DFT results

PET-OMat-S+D3(BJ) (machine-learned potential) predicts that Ga5InP6 (Cm) has a volume per atom of 21.0 Å³/atom.

GFN1-xTB (tight binding) predicts that ordered Sn0.2Si0.8C (R3m) (+1.2% biaxial strain in the (11-20) plane) (remark: doubtful) has an effective mass of electrons of 0.67 m_e.

DFT-PBEsol gives Ni7PdCoFe3 (Pmm2) (-0.75% biaxial strain in the (001) plane) a lattice parameter along the a axis of 3.500 Å, a unit cell dimension b of 3.540 Å, a c of 10.58 Å, a ρ of 9.417 g/cm^3, an avg. NN distance r_NN of 2.454 Å and a minimum first-shell distance around Fe of 2.433 Å.

LAK predicts that TlCuO2 (R-3m) (at 6 GPa) has a theoretical band gap of 0.00 eV.

LAK predicts that Si4C3Ge (Amm2) has an electronic DOS in a window of about ±0.2 eV centered on the Fermi energy of 0.088 states/eV per atom.

DFT-PBEsol predicts that ordered LiTa0.5Nb0.5O3 (R-3) (-1% uniaxial strain along [1-100]) has a theoretical lowest direct bandgap of 2.982 eV.

PBE+D3(BJ) predicts that ordered AlTe0.5Se0.5 (R3m) has a theoretical band gap of 0.99 eV.

DFT-r2SCAN gives rock-salt LiBr (Fm-3m) a compression modulus of 26 GPa. Experiment gives LiBr (Fm-3m) a bulk modulus of 23.5 GPa (ultrasonic).